When Au substituting for Pd (next to 8 Pd, 1 Ru and 5 Ti) in Ti3RuPd4 (space group P4/mmm) (1 in 16) is calculated with DFT (r2SCAN), the substitution energy is 0.22 eV.
When a thin (101)-oriented layer of Ta₃WRu₂ (≈9-Å-thick layer, film plane {310} in the underlying cubic frame) is calculated with HSE03, the density of states within about 0.2 eV of the Fermi level is 0.607 states/eV per atom.
When neutral V_Mo in W₃MoN₄ (space group Pmn2₁) (simulation box of 32 atoms) is calculated with DFT (r2SCAN), the mean outward shift of the defect site's first shell of neighbours is 0.026 Å and the largest shift of a host atom is 0.098 Å.
We ran MACE-MPA-0 (machine-learned potential) on the (0 1 0) surface of Sr₂FeTaO₆ (space group P2₁/c) (slab thickness = 11.2 Å) (remark: not the ground state) and found that its surface energy is 1.09 J/m2.